Simulation summary

When La-doped wurtzite AlN with La on 8.33% of cation sites (film orientation (0001), +2% biaxial strain, Al44La4N48 simulation cell, one quasi-random structure) is calculated with DFT (PBEsol) (remark: the same calculation in r2SCAN+rVV10 missed its lab check), the optical permittivity perpendicular to c is 5.15 and the optical permittivity along c is 5.29. We ran r2SCAN meta-GGA on wurtzite AlN alloyed with Ga and Lu at 4.17% and 4.17% of the cation sites, respectively (fully relaxed, single Al44Ga2Lu2N48 SQS) (remark: the same calculation in r2SCAN+rVV10 missed its lab check) and found that its optical permittivity perpendicular to c is 4.34 and its optical permittivity along c is 4.51. We ran HSE06 hybrid DFT on Be-doped wurtzite Zn0.67Mg0.33O with Be on 8.33% of cation sites (fully relaxed, single Zn28Mg16Be4O48 SQS) (remark: the same calculation in r2SCAN+rVV10 missed its lab check) and found that its optical permittivity perpendicular to c is 3.29 and its optical permittivity along c is 3.35. When layer-ordered wurtzite AlN with all dopants in every second basal plane (Mg on 25% and Hf on 25% of all cation sites) (supercell of Al24Mg12Hf12N48, σ_ij = 0 for all components) is calculated with HSE06 hybrid DFT (remark: the same calculation in r2SCAN+rVV10 missed its lab check), the optical permittivity perpendicular to c is 4.87 and the optical permittivity along c is 5.08. We ran r²SCAN+rVV10 on wurtzite GaN with Y on 16.7% of the cation sites ((0001) film at 0% biaxial strain, one quasi-random Ga40Y8N48 cell) (remark: this method missed its lab check) and found that its optical permittivity perpendicular to c is 5.76 and its optical permittivity along c is 5.86. We ran DFT-LDA on wurtzite Al0.67Sc0.33N with Ga on 16.7% of the cation sites ((0001) film at +2% biaxial strain, one quasi-random Al24Sc16Ga8N48 cell) (remark: the same calculation in r2SCAN+rVV10 missed its lab check) and found that its optical permittivity perpendicular to c is 5.62 and its optical permittivity along c is 5.96. When Zn0.67Mg0.33O (wurtzite), Sn content 2.08% of cation sites, compensating cation vacancies 2.08% of cation sites (fully relaxed, single Zn30Mg16SnO48 SQS) is calculated with r2SCAN meta-GGA (remark: the same calculation in r2SCAN+rVV10 missed its lab check), the optical permittivity perpendicular to c is 3.64 and the optical permittivity along c is 3.73. When wurtzite AlN alloyed with Ca and V at 8.33% and 4.17% of the cation sites, respectively (fully relaxed, single Al42Ca4V2N48 SQS) is calculated with DFT-LDA (remark: the same calculation in r2SCAN+rVV10 missed its lab check), the optical permittivity perpendicular to c is 4.98 and the optical permittivity along c is 5.24. We ran r²SCAN+rVV10 on wurtzite-type AlN with scandium on 25% of the cation sites, segregated to every second (0001) plane (supercell of Al36Sc12N48, σ_ij = 0 for all components) (remark: this method missed its lab check) and found that its optical permittivity perpendicular to c is 4.84 and its optical permittivity along c is 4.94. We ran DFT-LDA on wz-GaN ((0001)-oriented film, -1% biaxial strain) (remark: the same calculation in r2SCAN+rVV10 missed its lab check) and found that its optical permittivity perpendicular to c is 5.56 and its optical permittivity along c is 5.82. We ran r2SCAN meta-GGA on wurtzite GaN alloyed with Ca and Zr at 8.33% and 8.33% of the cation sites, respectively (film orientation (0001), -2% biaxial strain, Ga40Ca4Zr4N48 simulation cell, one quasi-random structure) (remark: the same calculation in r2SCAN+rVV10 missed its lab check) and found that its optical permittivity perpendicular to c is 5.62 and its optical permittivity along c is 5.90. When La-doped wurtzite Al0.67Sc0.33N with La on 8.33% of cation sites (film orientation (0001), +1% biaxial strain, Al28Sc16La4N48 simulation cell, one quasi-random structure) is calculated with r2SCAN meta-GGA (remark: the same calculation in r2SCAN+rVV10 missed its lab check), the optical permittivity perpendicular to c is 5.44 and the optical permittivity along c is 5.58. When wurtzite AlN alloyed with Mg and Zr at 8.33% and 8.33% of the cation sites, respectively (film orientation (0001), +1% biaxial strain, Al40Mg4Zr4N48 simulation cell, one quasi-random structure) is calculated with r2SCAN meta-GGA (remark: the same calculation in r2SCAN+rVV10 missed its lab check), the optical permittivity perpendicular to c is 4.58 and the optical permittivity along c is 4.81. When Lu-doped wurtzite AlN with Lu on 50% of cation sites (fully relaxed, single Al24Lu24N48 SQS) is calculated with HSE06 hybrid DFT (remark: the same calculation in r2SCAN+rVV10 missed its lab check), the optical permittivity perpendicular to c is 4.99 and the optical permittivity along c is 5.23. When wurtzite AlN with Mg on 16.7% of the cation sites and Zr on 16.7% of the cation sites (stress-free, one quasi-random Al32Mg8Zr8N48 cell) is calculated with DFT (PBEsol) (remark: the same calculation in r2SCAN+rVV10 missed its lab check), the optical permittivity perpendicular to c is 5.39 and the optical permittivity along c is 5.67. We ran HSE06 hybrid DFT on La-doped wurtzite GaN with La on 33.3% of cation sites (fully relaxed, single Ga32La16N48 SQS) (remark: the same calculation in r2SCAN+rVV10 missed its lab check) and found that its optical permittivity perpendicular to c is 6.22 and its optical permittivity along c is 6.21. We ran DFT-LDA on wurtzite Al0.67Sc0.33N with Lu on 4.17% of the cation sites (stress-free, one quasi-random Al30Sc16Lu2N48 cell) (remark: the same calculation in r2SCAN+rVV10 missed its lab check) and found that its optical permittivity perpendicular to c is 5.49 and its optical permittivity along c is 5.79. When wurtzite GaN alloyed with Zn and Zr at 8.33% and 8.33% of the cation sites, respectively (film orientation (0001), 0% biaxial strain, Ga40Zn4Zr4N48 simulation cell, one quasi-random structure) is calculated with r²SCAN+rVV10 (remark: this method missed its lab check), the optical permittivity perpendicular to c is 5.75 and the optical permittivity along c is 5.97. We ran r2SCAN meta-GGA on wurtzite GaN alloyed with Zn and Ti at 12.5% and 12.5% of the cation sites, respectively (fully relaxed, single Ga36Zn6Ti6N48 SQS) (remark: the same calculation in r2SCAN+rVV10 missed its lab check) and found that its optical permittivity perpendicular to c is 5.95 and its optical permittivity along c is 6.25. We ran r²SCAN+rVV10 on AlN (wurtzite), Hf content 6.25% of cation sites, compensating cation vacancies 2.08% of cation sites (film orientation (0001), 0% biaxial strain, Al44Hf3N48 simulation cell, one quasi-random structure) (remark: this method missed its lab check) and found that its optical permittivity perpendicular to c is 4.40 and its optical permittivity along c is 4.60. We ran DFT (PBEsol) on Y-doped wurtzite Al0.67Sc0.33N with Y on 16.7% of cation sites (film orientation (0001), -2% biaxial strain, Al24Sc16Y8N48 simulation cell, one quasi-random structure) (remark: the same calculation in r2SCAN+rVV10 missed its lab check) and found that its optical permittivity perpendicular to c is 5.88 and its optical permittivity along c is 6.10. We ran r²SCAN+rVV10 on Lu-doped wurtzite Ga0.75Sc0.25N with Lu on 16.7% of cation sites (fully relaxed, single Ga28Sc12Lu8N48 SQS) (remark: this method missed its lab check) and found that its optical permittivity perpendicular to c is 5.86 and its optical permittivity along c is 6.03. When wurtzite Al0.75Sc0.25N with O on 6.25% of the anion sites and compensating vacancies on 2.08% of the cation sites ((0001) film at +3% biaxial strain, one quasi-random Al35Sc12N45O3 cell) is calculated with DFT (PBEsol) (remark: the same calculation in r2SCAN+rVV10 missed its lab check), the optical permittivity perpendicular to c is 5.13 and the optical permittivity along c is 5.38. We ran r2SCAN meta-GGA on wurtzite GaN alloyed with Li and Zr at 4.17% and 8.33% of the cation sites, respectively (fully relaxed, single Ga42Zr4Li2N48 SQS) (remark: the same calculation in r2SCAN+rVV10 missed its lab check) and found that its optical permittivity perpendicular to c is 5.61 and its optical permittivity along c is 5.79.